Computed values

Compound & Symmetry & Functional & ε_∞ (r2SCAN) \\
\hline
In2AlAs3 & C222_1, No. 20 & r²SCAN & 10.51 \\